{"formula": "GaHg2AgSe3S", "sg": "Cm", "xc": "LDA", "remark": "doubtful: it includes the strain energy of another functional's geometry", "alloy formation enthalpy from the I-42m parent compounds AgHg2GaSe4 and AgHg2GaS4 [meV per atom]": 2.248}
{"formula": "Rh3CoAs4P4", "sg": "P1", "xc": "r2SCAN0", "energy at which optical absorption first reaches 10 per micrometre [eV]": 2.113, "589 nm reflectivity [%]": 45.14, "optical constant n at 589 nm": 5.053, "extinction coefficient at 589 nm": 0.451, "optical constant n at 193 nm": 1.932, "extinction coefficient at 193 nm": 2.967}
{"formula": "LiAg2BiCl6", "sg": "R3", "case": "neutral Bi-on-Ag antisite (site 2 of 2), 30-atom cell, from the pure elements", "xc": "rVV10", "remark": "doubtful: it includes the strain energy of another functional's geometry", "E_form [eV]": 0.74}
{"formula": "Ag3Cu2Al5", "sg": "Cm", "case": "neutral Ag-on-Al antisite (next to 5 Ag, 6 Al and 1 Cu), 30-atom cell, from the pure elements", "xc": "HSE06", "remark": "doubtful: it includes the strain energy of another functional's geometry", "E_form [eV]": -0.32}
{"formula": "Ta2VFe3", "sg": "R-3m", "case": "neutral Ta-on-V antisite, 24-atom cell, from the pure elements", "xc": "optPBE-vdW", "remark": "doubtful: it includes the strain energy of another functional's geometry", "E_form [eV]": 0.50}
{"formula": "AlGa2InIrCa", "sg": "Pmma", "case": "(0 0 1) slab, 21.3 Å film", "xc": "optB88-vdW", "WF [eV]": 3.38}
{"formula": "InAu4Sr", "sg": "F-43m", "case": "potassium on the strontium site (K(Sr)), 25% K", "xc": "WC", "near-Fermi-level density of states (DOS, window half-width ≈ 0.4 eV) [states/eV per atom]": 0.504}
{"formula": "Co5Fe", "sg": "P4/mmm", "case": "(1 1 0) slab, 6.9 Å film", "xc": "HSE06", "remark": "doubtful: the cells may be in different spin or electronic states, so their differences needn't come from the stated change", "WF [eV]": 4.12}
{"formula": "Nb6CN2", "sg": "P-31m", "case": "(10-10) slab, 13.8 Å film", "xc": "r2SCAN", "E_surf [J/m²]": 2.80}
{"formula": "Pt4Sc2SiGe", "sg": "Amm2", "xc": "r2SCAN", "heat of formation [eV per atom]": -1.14}
{"formula": "Ga3In4P3As4", "sg": "Cm", "case": "neutral gallium-on-arsenic antisite defect (Ga(As)) (site 1 of 4), 42-atom cell", "xc": "vdW-DF-C09", "calculated electronic gap between occupied and empty levels [eV]": 0.000}
{"formula": "KLaZr2O6", "sg": "I-42m", "xc": "PBEsol", "average volume per atom [A^3/atom]": 13.6}
{"formula": "Sc4Pd2Ag", "case": "(0001) film, about 15 Å thick (on the ordered crystal's own axes), with Zr for the outermost Sc", "xc": "PBEsol", "mean NN distance [Å]": 2.793, "separation of the outermost nuclei along the surface normal [Å]": 13.04, "substituent–host NN distance in the slab [Å]": 2.821}
{"formula": "TiNbTa8Mo2", "sg": "P-1", "xc": "HSE06", "heat of formation [eV per atom]": -0.07}
{"formula": "Ni4CoFe5", "sg": "P4/m", "xc": "r2SCAN+rVV10", "remark": "doubtful: it includes the strain energy of another functional's geometry", "heat of formation [eV per atom]": -0.08}
{"formula": "Sr4RuFe3O12", "sg": "P4/mmm", "case": "neutral O vacancy (site 4 of 4), 40-atom cell", "xc": "r2SCAN", "average displacement of first-nearest-neighbor atoms away from the defect site [Å]": 0.053, "largest host-atom relaxation distance [Å]": 0.216}
{"formula": "Ga2MgTe4", "sg": "R-3m", "case": "isolated sheet, 1 layer", "xc": "HSE06+D3", "calculated energy gap [eV]": 0.90}
{"formula": "TaNi3", "sg": "P63/mmc", "case": "neutral Ni vacancy, 24-atom cell", "xc": "mBEEF", "near-Fermi-level density of states (DOS, window half-width ≈ 0.4 eV) [states/eV per atom]": 0.543}
{"formula": "MnPd10", "sg": "C2/m", "case": "(001) surface, 17.7 Å film", "xc": "GAM", "remark": "doubtful: it includes the strain energy of another functional's geometry", "E_surf [J/m²]": 2.17}
{"formula": "Cu2AgCo", "sg": "R3m", "case": "(11-20) slab, 7.8 Å film", "xc": "r2SCAN", "magnetic moment [μB/atom]": 0.48}
{"formula": "RhIrMoW", "sg": "Pmmm", "case": "neutral vacant tungsten site (Va(W)), 32-atom cell, from the pure elements", "xc": "r2SCAN+SOC", "E_form [eV]": 3.01}
{"formula": "Ir7Ti4Ge6", "sg": "Im-3m", "xc": "MS-B86bl", "remark": "doubtful: the average over energy may be far from the value at the Fermi level itself, and can even change the other way", "near-Fermi-level density of states (DOS, window half-width ≈ 0.4 eV) [states/eV per atom]": 0.704}
{"formula": "ZnIr2V", "sg": "P4/mmm", "case": "gallium on the zinc site (Ga(Zn)), 1 in 8", "xc": "HSE12", "near-Fermi-level density of states (DOS, window half-width ≈ 0.4 eV) [states/eV per atom]": 0.390}
{"formula": "In7As6Sb", "sg": "P1", "case": "neutral vacant indium site (Va(In)) (site 6 of 7), 28-atom cell, from the pure elements", "xc": "r2SCAN+D3(BJ)-ATM", "remark": "doubtful: it includes the strain energy of another functional's geometry", "E_form [eV]": 3.25}
{"formula": "Nb3Mo3SnGe", "sg": "R3", "case": "neutral Ge-on-Mo antisite, 32-atom cell, from the pure elements", "xc": "PBEsol", "E_form [eV]": 1.40}
{"formula": "HfNi2Si2", "sg": "I4/mmm", "xc": "SG4", "near-Fermi-level density of states (DOS, window half-width ≈ 0.4 eV) [states/eV per atom]": 0.560}
{"formula": "In2GaAlAs4", "sg": "I-42m", "case": "Si substituting for Ga, 1 in 5", "xc": "PBEsol", "remark": "doubtful", "substitution energy E_sub [eV]": 1.05}
{"formula": "W2NbS3Te3", "sg": "Cm", "xc": "HSE06", "near-Fermi-level density of states (DOS, window half-width ≈ 0.2 eV) [states/eV per atom]": 0.283}
{"formula": "Pb4S2SeTe", "sg": "Pm", "xc": "r2SCAN+rVV10", "a [Å]": 4.402, "lattice constant b [Å]": 4.340, "c [Å]": 12.32}
{"formula": "CrCu2S4", "sg": "I-42m", "xc": "rVV10", "bulk modulus K [GPa]": 34}
{"formula": "Bi2Ti2Sr2OF2", "sg": "I4/mmm", "case": "(1 0 0) slab, 4.1 Å film", "xc": "PBEsol", "E_surf [J/m²]": 0.83}
{"formula": "TiTa2Nb2", "sg": "C2/m", "xc": "r2SCAN+SOC", "near-Fermi-level density of states (DOS, window half-width ≈ 0.2 eV) [states/eV per atom]": 1.429}